Formula  Space group  Theory  Result
Pb3Th  Pm-3m, no. 221  PBEsol  logarithmic average phonon frequency ω_log 7.0 meV; clean-limit London penetration depth 39 nm; coherence length ξ of the defect-free superconductor 259 nm; superconducting gap variation over the Fermi surface 22 %; electron–phonon coupling constant times mean square phonon energy 48 meV²
Be3Cu2Pt  R3m, no. 160  PBEsol  logarithmic average phonon frequency ω_log 23.2 meV; clean-limit London penetration depth 37 nm; coherence length ξ of the defect-free superconductor 791 nm; electron–phonon coupling constant times mean square phonon energy 597 meV²
CNb  R-3m, no. 166  PBEsol  logarithmic average phonon frequency ω_log 29.2 meV; clean-limit London penetration depth 68 nm; coherence length ξ of the defect-free superconductor 11 nm; superconducting gap variation over the Fermi surface 17 %; electron–phonon coupling constant times mean square phonon energy 1667 meV²
La2Th  R-3m, no. 166  PBEsol  logarithmic average phonon frequency ω_log 7.3 meV; clean-limit London penetration depth 64 nm; coherence length ξ of the defect-free superconductor 67 nm; superconducting gap variation over the Fermi surface 19 %; electron–phonon coupling constant times mean square phonon energy 62 meV²
SrAlSi  P-6m2  PBEsol  logarithmic average phonon frequency ω_log 12.9 meV; clean-limit London penetration depth 65 nm; coherence length ξ of the defect-free superconductor 100 nm; superconducting gap variation over the Fermi surface 55 %; electron–phonon coupling constant times mean square phonon energy 221 meV²
Mg2PbTl  Fm-3m, no. 225  PBEsol  logarithmic average phonon frequency ω_log 5.2 meV; clean-limit London penetration depth 34 nm; coherence length ξ of the defect-free superconductor 324 nm; superconducting gap variation over the Fermi surface 24 %; electron–phonon coupling constant times mean square phonon energy 70 meV²
Ga2NaPt  Fm-3m, no. 225  PBEsol  logarithmic average phonon frequency ω_log 11.3 meV; clean-limit London penetration depth 38 nm; coherence length ξ of the defect-free superconductor 1464 nm; electron–phonon coupling constant times mean square phonon energy 90 meV²
Al3Be  Pm-3m, no. 221  r2SCAN  logarithmic average phonon frequency ω_log 29.3 meV; r2SCAN London penetration depth λ_L in the clean limit 21 nm; intrinsic coherence length ξ_0 from r²SCAN 250 nm; Fermi-surface variation of the superconducting energy gap Δ calculated with r2SCAN 29 %; λ⟨ω²⟩ (r2SCAN) 645 meV²
AgCu4Zr  F-43m, no. 216  PBEsol  logarithmic average phonon frequency ω_log 16.5 meV; clean-limit London penetration depth 59 nm; coherence length ξ of the defect-free superconductor 339 nm; superconducting gap variation over the Fermi surface 47 %; electron–phonon coupling constant times mean square phonon energy 159 meV²
AlCaPdSi  Cmcm, no. 63  PBEsol  logarithmic average phonon frequency ω_log 14.5 meV; clean-limit London penetration depth 46 nm; coherence length ξ of the defect-free superconductor 837 nm; electron–phonon coupling constant times mean square phonon energy 210 meV²
BaPdSb  P-6m2  PBEsol  logarithmic average phonon frequency ω_log 8.2 meV; clean-limit London penetration depth 59 nm; coherence length ξ of the defect-free superconductor 733 nm; electron–phonon coupling constant times mean square phonon energy 52 meV²
NbRu2Ti  Fm-3m, no. 225  PBEsol  logarithmic average phonon frequency ω_log 15.8 meV; clean-limit London penetration depth 64 nm; coherence length ξ of the defect-free superconductor 9 nm; superconducting gap variation over the Fermi surface 28 %; electron–phonon coupling constant times mean square phonon energy 441 meV²